trigonal Ca3Bi2Sb in P-31m, trigonal, Sb_i^×, 36-atom cell, from the pure elements by r2SCAN+D3(BJ)-ATM (remark: doubtful) => formation energy 0.82 eV
tetragonal NaTaN2 in I-42d, tetragonal, V_N^×, 32-atom cell, from the pure elements by r2SCAN+D3(BJ)-ATM => formation energy 4.21 eV